Computed values

| Compound | Symmetry | System | Functional | Result |
|---|---|---|---|---|
| V2CaBa2O8 (01-12) surface | R-3m | O termination above Ba, from the bulk band edges | hybrid DFT (HSE06) | CBM depth below vacuum 2.0 eV |
| calcite-type ScBO3 | - | F_O defect | r2SCAN with HSE06 band edges | emission bandwidth at 300 K for hole capture by a center of charge 0 0.74 eV |